DFT results

With r²SCAN+D3(BJ)+SOC, we obtain for the point defect Mg_Sc in Rh7Sc4Ge6 (space group Im-3m) (1 in 8) a DOS near EF (about ±0.4 eV) of 0.391 states/eV per atom.
Calculations on Sn substituting for Cu in infinite-layer SrCuO2 (space group P4/mmm) (1 in 8) with r²SCAN+SOC yield a DOS near EF (about ±0.4 eV) of 0.122 states/eV per atom.
With hybrid DFT (HSE06), we obtain for the point defect C_N in Ga2Ti3N (space group P4132) (1 in 4) a DOS near EF (about ±0.4 eV) of 0.556 states/eV per atom.
Calculations on a neutral O vacancy (next to 2 Ta) in Ba3FeTa2O9 (space group P-3m1) (30-atom cell) with MS0 yield a DOS near EF (about ±0.4 eV) of 0.199 states/eV per atom, a spin polarisation near the Fermi level of -68.14 %, a total magnetization of the cell of 7.099 μ_B and a largest on-site spin moment of 3.574 μ_B.
Calculations on the neutral point defect v_Mo (site 1 of 2) in Pt2Mo5Nb (space group P-4m2) (32-atom cell) with OFR2 yield a DOS near EF (about ±0.4 eV) of 1.044 states/eV per atom.
With r²SCAN+SOC, we obtain for Ag4Sr (space group I4/mmm) a DOS near EF (about ±0.4 eV) of 0.338 states/eV per atom.
Calculations on a neutral Ta-on-Hf antisite in Hf2Ta3NbC6 (space group P-1) (24-atom cell) with MS-B86bl yield a DOS near EF (about ±0.4 eV) of 0.293 states/eV per atom.
With AM05, we obtain for the neutral point defect Y_In in In3Pd2Y3 (space group P31m) (24-atom cell) a DOS near EF (about ±0.4 eV) of 0.616 states/eV per atom.
Calculations on cubic Laves phase Co2Zr with WC yield a DOS near EF (about ±0.4 eV) of 1.287 states/eV per atom.
Calculations on the neutral point defect v_Ti (site 3 of 3) in Ni2Ti4P3 (space group Amm2) (36-atom cell) with OFR2 yield a DOS near EF (about ±0.4 eV) of 0.627 states/eV per atom.
Calculations on Ti substituting for Pd (site 1 of 2) in D022 TaPd3 (space group I4/mmm) (1 in 27) with DFT (r2SCAN) yield a DOS near EF (about ±0.4 eV) of 0.445 states/eV per atom.
With DFT (r2SCAN), we obtain for Al5Ti (space group Cmmm) a DOS near EF (about ±0.4 eV) of 0.565 states/eV per atom.
Calculations on Al substituting for Ni in Ni3In2Se2 (space group R-3m) (1 in 12) with r²SCAN+rVV10 yield a DOS near EF (about ±0.4 eV) of 0.422 states/eV per atom.
Calculations on Ni4YAs2 (space group P42/mnm) with hybrid DFT (HSE06) yield a DOS near EF (about ±0.4 eV) of 0.506 states/eV per atom.
With r²SCAN-L, we obtain for the point defect Ca_Sr in AgWSr2O6 (space group C2/m) (1 in 6) a DOS near EF (about ±0.4 eV) of 0.233 states/eV per atom.
With vdW-DF2, we obtain for Sb substituting for Te (site 3 of 3) in Mo2V2S5Te3 (space group Cm) (1 in 6) a DOS near EF (about ±0.4 eV) of 0.540 states/eV per atom.
Calculations on AuPd9Mg4P4 (space group Cm) (far pair) with optPBE-vdW yield a DOS near EF (about ±0.4 eV) of 0.256 states/eV per atom.
With r²SCAN-L, we obtain for PtVNb6 (space group I4/mmm) a DOS near EF (about ±0.4 eV) of 0.965 states/eV per atom.
Calculations on the point defect Ga_Ge in ordered Ge0.5Si2Sn0.5C2 (space group Cm) (1 in 5) with r²SCAN+SOC yield a DOS near EF (about ±0.4 eV) of 0.086 states/eV per atom.
Calculations on Al4NiRh2Ir (space group R-3m) with hybrid DFT (HSE06) yield a DOS near EF (about ±0.4 eV) of 0.386 states/eV per atom.
Calculations on Ta3RuSe8 (space group Cm) with rVV10 (remark: doubtful: it relaxed to a cell whose proportions differ from the given one's by over 8%) yield a DOS near EF (about ±0.4 eV) of 0.476 states/eV per atom.
With DFT (PBEsol), we obtain for the point defect Ca_Pt in L10 PtCo (space group P4/mmm) (1 in 16) a DOS near EF (about ±0.4 eV) of 1.185 states/eV per atom, a spin polarisation near the Fermi level of -57.44 %, a total magnetization of the cell of 34.55 μ_B and a largest on-site spin moment of 1.854 μ_B.
Calculations on In6Pd4Sr (space group I-42m) with optB88-vdW yield a DOS near EF (about ±0.4 eV) of 0.450 states/eV per atom.
With DFT (r2SCAN), we obtain for the point defect Pd_Pt (site 2 of 2) in Pt4ScMgSi2 (space group Amm2) (1 in 12) a DOS near EF (about ±0.4 eV) of 0.291 states/eV per atom.
Calculations on Pt2SeS2Te (space group P1) with r²SCAN+D3(BJ) yield a DOS near EF (about ±0.4 eV) of 0.219 states/eV per atom and an enthalpy of mixing ΔH_mix from the Cm end members Pt2Se3Te and Pt2S3Te of 8.310 meV per atom.
With DFT (LDA), we obtain for alpha′-InAg3 (remark: doubtful) a DOS near EF (about ±0.4 eV) of 0.329 states/eV per atom.
Calculations on the neutral point defect Si_Ni in NiTaSi (space group Pnma) (24-atom cell) with DFT (PBEsol) yield a DOS near EF (about ±0.4 eV) of 0.430 states/eV per atom.
Calculations on the point defect Mn_Ta in Nb6TaHf (space group Amm2) (16.7% Mn) with DFT (PBEsol) yield a DOS near EF (about ±0.4 eV) of 1.346 states/eV per atom.
Calculations on WLi2F6 (space group P-31m) with DFT (r2SCAN) (remark: doubtful: the average over energy may be far from the value at the Fermi level itself, and can even change the other way) yield a DOS near EF (about ±0.4 eV) of 0.896 states/eV per atom.
Calculations on the neutral point defect Sr_i in CuSr2Ba2 (space group P4/mmm) (30-atom cell) with DFT (r2SCAN) (remark: doubtful: the cell, or its vacuum, may be too small for this result) yield a DOS near EF (about ±0.4 eV) of 1.208 states/eV per atom.
Calculations on Ag2Au3Sr (space group P6/mmm) with DFT (PBEsol) yield a DOS near EF (about ±0.4 eV) of 0.384 states/eV per atom.
Calculations on Co4LaCa (space group F-43m) with DFT (LDA) yield a DOS near EF (about ±0.4 eV) of 1.423 states/eV per atom, a spin polarisation near the Fermi level of -43.25 % and a largest on-site spin moment of 0.604 μ_B.